Task: estimate the r2SCAN+rVV10 result for the etch step (*O)3Si(OH) + HF(g) + HF(g) → (*O)2SiF(OH) + *OH + HF(g) (HF breaking the Si-O back bond, with a second HF as the proton's relay) on hydroxylated α-quartz SiO$_2$(10$\bar{1}$0) with 7.6 vicinal silanols nm⁻² (in-plane cell area of 1.31 nm²) (remark: not checked against measurements; a better way to the gas may need less).
Answer: desorption energy of the gas-phase product 0.81 eV

Task: estimate the RPBE on r2SCAN geometries result for La solute in nickel monosilicide (space group Pnma) (rich limits from the elemental reference phases or the onset of spontaneous vacancy formation, neglecting secondary compound phases) (remark: the same calculation in r2SCAN missed its lab check; may not be converged with the cell's size; this route is in doubt).
Answer: activation energy for Si-vacancy-mediated diffusion at equilibrium under Ni-rich conditions, referenced to the most stable site 0.22 eV and Q (V_Si mechanism, equilibrium, Si-rich, from the most stable site) 1.15 eV

Task: estimate the PW6B95-D3(BJ)//ωB97X-D3(BJ) result for the reactant complex of the gas-phase silylation Sc(N(CH3)2)3 + SiH4 → Sc(N(CH3)2)2(SiH3) + HN(CH3)2 (singlet) (remark: not checked against measurements).
Answer: H$_{rel}$ (298 K, separated reactants as zero) -35.3 kJ/mol

Task: estimate the B3LYP-D4/C-PCM result for the intermediate in the aqueous oxidation of the Si-Si bond of SiF2-Si on an edge of a ten-atom cage cut from silicon and capped with H, as on a (100) face (a cluster model of silicon) by H2O2 with NH3 (3 further explicit waters, etchant at 1 mol/L, its parts already together, multistep oxidation; at this point: adduct).
Answer: Si–Si distance to the leaving group 2.356 Å, internuclear separation R(Si–O) of the new bond 1.814 Å and ∠(new bond, bond to LG) 96 deg

Task: estimate the RPBE//rev-vdW-DF2 result for the reaction ZrCpCl2* + AlH3Cl* → ZrHCpCl2* + AlH2Cl* on Al-terminated D023-ZrAl3(110).
Answer: activation energy E$_a$ (reference: reactants adsorbed separately) 1.16 eV

Q: What does r2SCAN on HSE06 geometries give for Hg$_\text{Al}$ in corundum (aluminium oxide) (charge +2, spin 1/2, about C1 symmetry, nucleus: Al with 6 O at 1.84 to 1.99 Å, 1.87 Å from the atom with the most spin)?
A: The quadrupole coupling constant C$_Q$(²⁷Al) is -1.68 MHz and the Voronoi atomic spin population ρ is -0.002 electrons.

Q: What does r2SCAN+rVV10 give for initially bare Ir(100), after adsorbing 13.6 O per nm² (1.18 nm² cell)?
A: The broken back-bond count per simulation cell is 0.

Task: estimate the harmonic transition-state theory on optB88-vdW//rev-vdW-DF2 result for the reaction Co(CO)3* → Co(CO)2* + CO* on Al/Co-terminated CoAl(110) (remark: the same calculation in rev-vdW-DF2 missed its lab check on barriers; a ligand is bound by another atom than usual; an earlier saddle may be higher).
Answer: log10 k$_b$ (s⁻¹ per site, unit coverages) at 300 °C 5.1

Q: What does r2SCAN molecular dynamics give for the O primary knock-on atom (PKA) in IGZO (layered Ga/Zn-ordered phase, axes b < a < c, first shell 2 Ga and 2 Zn, N = 182, 0 K, initial velocity along [0.08 1 0.03], 40° from the nearest neighbour bond, O atom 3.2 Å along the track at 0.6 Å impact parameter, one trajectory, recoil energy 17.2 eV)?
A: The residual Ga vacancy count is 0.00, the residual In vacancy count is 0.00, the residual O vacancy count is 1, the residual Zn vacancy count is 0.00, the total number of atoms left in interstitial, off-lattice or antisite positions is 2 and the number of atoms relocated to another lattice site of their own species is 0.00.

Q: What does LDA on r2SCAN+rVV10 geometries give for a vacuum-separated HfO$_2$ (101) slab containing 8 cation planes and constructed from the non-centrosymmetric orthorhombic structure (space group Pca2_1) (polar axis along c, 3 HCl adsorbed on each surface per 36 Å² cell) (remark: not checked against measurements; includes the effect of the field from its faces' net charge; it may have no barrier to the lower form; only metastable)?
A: The surface excess energy per unit area relative to the parent crystal and gaseous HCl at 0 K, averaged over both sides is -0.140 J/m2 and the energy measured from the monoclinic (P21/c) bulk and a reservoir of free HCl at 0 K is 8.9 meV per cation.

Q: What does r²SCAN give for the defect pair of aluminum and off-center fluorine, each replacing one ruthenium atom, in elemental ruthenium (Ru) (space group #194) (3.19 Å pair in a 96-site cell, parent sites 2.65 Å apart, no host atom common to both first shells, F–Ru coordination number 3)?
A: The change in total relaxation volume on association of the two defects is 0.1 Å^3, the greatest distance moved by a host atom is 0.06 Å, the q$_{Bader}$(Al) is 1.91 e, the shortest Al-Ru interatomic distance is 2.66 Å, the off-center displacement of Al is 0.05 Å and the q$_{Bader}$(F) is -0.68 e.

Task: estimate the PBEsol on r2SCAN geometries result for substitutional Mg on the W site in amorphous W$_{36}$Si$_{14}$N$_{50}$ (site average) (remark: not checked against measurements; a learned potential made the glass; only 1 site gave a value; sites were chosen for an easy hop of the host's atom).
Answer: dopant–vacancy pair binding energy, adjacent W vacancy, positive if attractive 0.72 eV and excess activation energy of vacancy-mediated hopping over W's own (hop barrier difference less vacancy binding) -0.84 eV

Task: estimate the HSE result for a S$_\text{O}$-Ag$_\text{Zn}$ pair in B4 zinc(II) oxide (charge-state-specific ground-state geometry) (remark: its two charges lie on unlike sites or axes; not checked against measurements).
Answer: thermodynamic transition level ε(+3/0) relative to the valence band maximum at a hydrostatic volumetric strain of -1.5% 0.721 eV, thermodynamic transition level ε(+3/0) relative to the valence band maximum at a hydrostatic volumetric strain of +1.5% 0.825 eV, CTL (+3/0) referenced to the valence band edge, -2% in-plane biaxial strain on (001) 0.707 eV, CTL (+3/0) referenced to the valence band edge, +2% in-plane biaxial strain on (001) 0.865 eV, ε(+3/0) − E$_{VBM}$ for the lowest-energy orientation under [100] uniaxial stress at -1% strain 0.752 eV and ε(+3/0) − E$_{VBM}$ for the lowest-energy orientation under [100] uniaxial stress at +1% strain 0.775 eV

Q: What does DD-r2SCAN give for Y$_\text{C}$ in cubic diamond (carbon) (overall spin moment 1 μB when the defect charge is 0, 0 μB when it is -1) (remark: such values missed their lab check)?
A: The PL band width W(0 K) for electron capture by the 0 state is 0.22 eV and the FWHM at 0 K of the luminescence from hole capture by a centre of charge -1 is 0.09 eV.

Task: estimate the r2SCAN with half a core hole result for an O atom (neighbours Zn at 2.03 Å (which has 4 O), Zn at 2.06 Å (4 O), Zn at 2.11 Å (5 O), In at 2.38 Å (6 O)) in amorphous In-Zn oxide (In:Zn = 1:2) (defect-free, quenched sample 1, 1 eV broadening, energy scale calibrated to ZnO's measured peak) (remark: not checked against measurements; a learned potential made the glass).
Answer: oxygen K-edge photoabsorption cross section at peak 1 of 3 1.36 Mb, O K-edge XANES peak height (absolute cross section, 2nd of 3 peaks) 1.03 Mb and O K-edge XAS peak height (absolute cross section, 3rd of 3 peaks) 0.41 Mb

Q: What does r²SCAN give for a •N≡Si2Ga dangling bond with an added F, near the interface of Si$_3$N$_4$ on polar-face Al$_{0.25}$Ga$_{0.75}$N (amorphous Si$_3$N$_4$ on Al$_{0.25}$Ga$_{0.75}$N(0001) (metal polarity), interface 1, 1.1 Å into the Si$_3$N$_4$) (remark: one site in one model; the site was built around H, so may be tight; a lower structure may be missing; the passivant doesn't stay bonded at the defect; the defect moves or rebonds away from this site; not checked against measurements)?
A: The energy released on binding a free F atom, with the defect in charge state -1 both before and after is 1.62 eV, the energy released on binding a free F atom with the Fermi level in the middle of the Al$_{0.25}$Ga$_{0.75}$N band gap is 1.62 eV and the BE w.r.t. free F atom (positive = bound, E$_F$ at Al$_{0.25}$Ga$_{0.75}$N CB edge) is 2.55 eV.

Task: estimate the PW6B95-D3(BJ)//ωB97X-D3(BJ) result for the product complex for the gas-phase ligand-exchange reaction Ru(CH$_3$)F$_4$ + Al(CH$_3$)$_3$ → Ru(CH$_3$)$_2$F$_3$ + Al(CH$_3$)$_2$F (total spin 3/2) (remark: not checked against measurements).
Answer: H$_{rel}$ (298 K, separated reactants as zero) -277.2 kJ/mol

Q: What does HSE06 on r2SCAN geometries give for an O atom (bonded to 3 Ga; 3.67 Å from the defect) at interstitial H (charge -1; as H on metal; nearest metals Ga at 1.6 Å, Zn at 1.8 Å, Ga at 3.0 Å, Ga at 3.1 Å and Ga at 3.2 Å) in amorphous gallium-zinc oxide (2:1 Ga:Zn) (remark: such values missed their lab check; a learned potential made the glass; usually not the lowest form at this charge; includes a lasting rearrangement of the glass)?
A: The oxygen-17 quadrupolar coupling C_Q is 6.40 MHz.

Q: What does PBE0-D3(BJ) on r2SCAN+rVV10 geometries give for the reaction Mg-O + NH3 → Mg-NH2 + H-O of one molecule with one Mg-O bond in a-CaMgSi$_2$O$_6$ (at one 2.19 Å bond picked as typical, with the attacked Mg bonded to 6 O, and the leaving O to 1 Si, 2 Mg and 1 Ca at angles of 93°, 113° and 138° to the bond) (remark: a learned potential made the glass)?
A: The calculated E$_g$(Γ) before the molecule arrives is 6.69 eV, the calculated cell bandgap at the Γ point with the molecule adjacent, prior to reaction is 6.65 eV, the calculated transition-state band gap at Γ is 6.39 eV and the calculated Γ-point band gap of the product supercell is 6.00 eV.

Q: What does HSE06 ΔSCF on r2SCAN+rVV10 geometries give for a C atom (bonded to 3 H and C; one of 4 alike) of intact adsorbed SiH2(NEt2)2 on clean MgO(100) surface (coverage 0.57 × 10¹⁴ cm⁻²) (remark: its lab check passed, but had no case like this)?
A: The C 1s BE (vs. E$_{vac}$ of the adsorbate-free surface, one-point calibration to experiment) is 289.49 eV.

Task: estimate the HSE06-D3(BJ)//r2SCAN+rVV10 result for the reaction N-SiH2I* + NH2 → N-SiH2(NH2)* + I (ligand's substitution by a radical; following N-H* + SiH2I2 → N-SiH2I* + HI; the grafted Si is bonded to one NH of the surface) on β-Si3N4(0001) with 6.0 NH2 and 6.0 NH per nm² (1.50 nm² cell) (remark: not checked against measurements; the products apart lie too high, without the free I atom's spin-orbit coupling).
Answer: reaction energy from separated reactants to separated products -0.85 eV

Task: estimate the r²SCAN result for polar orthorhombic (Pca21) HfO2 with Y on 6.25% of the cation sites and Nb on 6.25% of the cation sites ((001) film at +2% biaxial strain, one quasi-random Hf28Y2Nb2O64 cell, uniform polarization reversal with oxygen crossing the cation planes, through Pbcm) (remark: the same calculation in r2SCAN+rVV10 missed its lab check; real films switch at far lower fields).
Answer: homogeneous-switching coercive field from the path's steepest slope, forward 17.6 MV/cm and intrinsic coercive field from the maximum slope of the switching path, backward 17.5 MV/cm

Q: What does LAK ΔSCF on r2SCAN geometries give for a Zr atom (bonded to 5 O at 2.17 to 2.34 Å; bonded to the added O; 2.5 Å into the orthorhombic Hf0.5Zr0.5O2 from the electrode's outer plane that the polarization points towards) at interstitial O (1.4 Å outside the electrode's outer plane that the polarization points towards) in a stack of orthorhombic Hf$_{0.5}$Zr$_{0.5}$O$_2$ slab between the (111) surfaces of two TiN electrodes (remark: atoms' shifts narrowly missed their lab check; one small model of the interface; the stack's own moments are left out; the oxide's binding energies are probably too high)?
A: The E$_B$^F(Zr 3d, solid) − E$_B$^V(Zr 3d, ZrF$_4$ gas) is -11.06 eV.

Task: estimate the r2SCAN on r2SCAN+rVV10 geometries result for one Ar atom in a-TiSi$_2$O$_6$ (at one cell's bottleneck, in a ring of 3 Ti, 4 Si and 7 O atoms, centred 2.19 Å from the nearest atom of the undisturbed glass, closest contact Ar to O 2.59 Å) (remark: not checked against measurements; a learned potential made the glass; counted from a lower form of the glass).
Answer: activation energy for diffusion, from the most stable site to the top of the easiest path through the glass 1.50 eV

Task: estimate the r²SCAN result for a Hf$_\text{La}$-Al$_\text{La}$ pair in hexagonal lanthanum(III) oxide (charge -1, C1 symmetry, local vibrational mode: the 2nd highest of 4 found about its light atoms).
Answer: proportion of the vibrational mode's kinetic energy localised on the aluminum of the defect 0.44, fractional contribution to the kinetic energy of the mode from one oxygen atom located 1.79 Å from the defect aluminum 0.30, fractional contribution to the kinetic energy of the mode from one oxygen atom located 1.78 Å from the defect aluminum 0.21 and vibration angle of the defect's Al atom with respect to the c-axis 88 deg

Q: What does RPBE on r2SCAN geometries give for substitutional La on the Ta site in amorphous Ta$_{50}$C$_{25}$N$_{25}$ (site average) (remark: not checked against measurements; a learned potential made the glass)?
A: The substitution energy relative to bulk La and bulk Ta is 2.16 eV.

Task: estimate the r²SCAN result for an As-site vacancy near the interface of Al$_2$O$_3$ atop As-terminated GaAs(001) (6.5 Å into the GaAs from interface 1, the upper As-terminated (001) face of GaAs against Al2O3, at a site bonded to 4 Ga, Fermi level at the VBM of GaAs, against grey As) (remark: one site in one model; not checked against measurements).
Answer: formation energy of the defect with charge q = +3 3.87 eV, formation energy of the defect with charge q = +2 3.70 eV, formation energy of the defect with charge q = +1 3.16 eV and formation energy of the defect with charge q = 0 3.64 eV

Task: estimate the r2SCAN+rVV10//rev-vdW-DF2 result for Hf(NH)F* dissociation into HfF* and NH* on the Hf/N-terminated HfN(100) surface (remark: this method puts whole depositions too far uphill).
Answer: ΔE of reaction with adsorbates at infinite separation 2.30 eV

Q: What does rev-vdW-DF2 give for the band of the symmetric Hf-O stretch of O bonded to Hf and two Zr (mixed with the skeletal bend at Zr bonded to seven O; one mode per cell) at the reacting site after the step HfCl3* → HfCl2* + Cl* (earlier: HfCl4 dissociates at its bond to Cl) on bare monoclinic ZrO2(-111) (1.3 nm² cell) (remark: not checked against measurements; the product may have lower forms)?
A: The per-cell infrared absorption intensity for light polarized normal to the surface is 89 km/mol.

Task: estimate the ωB97M-V/SMD//B3LYP-D4 result for the aqueous cleavage of the Si-O bond of Si(OH)3-OB(OH)3⁻ (a cluster model of borosilicate glass) by HF with H3PO4 (3 further explicit waters, etchant at 1 mol/L, its parts already together, associative path) (remark: this method missed its lab check).
Answer: E$_{elec}$(RC) rel. to isolated reactants -94.6 kJ/mol, electronic energy ΔE of the first TS (formation of the silicon-fluorine bond) with the isolated reactants as zero -52.2 kJ/mol, electronic energy of the first intermediate (adduct) relative to the separated reactants -82.4 kJ/mol, ΔE(TS2, H transfer) relative to separated reactants -74.3 kJ/mol, relative electronic energy of the second intermediate (adduct, separated reactants set to zero) -87.8 kJ/mol and relative electronic energy of TS3 (Si-O scission, separated reactants set to zero) -81.3 kJ/mol

Task: estimate the rev-vdW-DF2 result for the saddle point for P migration into the Si-terminated (10$\bar{1}$2) surface of TaSi$_2$ (1.0 phosphorus atoms nm⁻², on the path linking the energetically preferred surface and subsurface (to 2.15 Å depth) positions).
Answer: height of P relative to the top atomic plane of the clean surface -2.04 Å, minimum P–Si interatomic distance 2.26 Å, minimum P–Ta interatomic distance 2.35 Å and Bader net atomic charge Q(P) -1.22 e

Q: What does r2SCAN with HSE06 band edges give for Ba on In's site in InAl7N8 (space group Cm) (an ordered alloy, with chemical potentials relative to the elements of -2.6 eV for Ba and 0 eV for In) (remark: not converged with the cell's size; not checked against measurements)?
A: The energy of formation for net charge +1 with the electron chemical potential at the VBM is 5.68 eV, the energy of formation for net charge -1 with the electron chemical potential at the VBM is 8.85 eV and the defect formation energy with E$_F$ halfway between the VBM and CBM is 6.59 eV.